Crystal, Symmetry, Case, Functional, Remark, Result
Sr₂CdF₆, Cmce, -, SevenNet-0 (machine-learned potential), without LO-TO splitting, highest zone-center phonon 384 cm⁻¹
CuMgAlSe₃, Cm, on the lattice of CuCdAlSe3, HSE06, -, calculated band gap 1.8 eV
Eu₃Si₆N₄O₉, P3, -, PBE+U, -, "calculated gap between filled and empty bands at the mesh's k-points, which can be wider than the band gap (0 if under 0.1 eV) 1.96 eV"
Ag₆Cu₃AlIn₂, C2/m, -, PBEsol, -, volume 16 Å³ per atom
GaAl7P2As6, Pm, -, r2SCAN, -, volume 22 Å³ per atom
C₅H₄N₂O₂, P2₁/m, at 3 GPa, HISS, -, electron effective mass 2.34 electron masses
Mn₄PdPt, Amm2, on the lattice of Mn4PdNi, PBEsol, -, density of states within about 0.2 eV of the Fermi level 1.031 states/eV per atom; largest spin moment on one atom 0.110 μB
CuPdCo₂O₄, P2/m, -, PBEsol, -, volume 10 Å³ per atom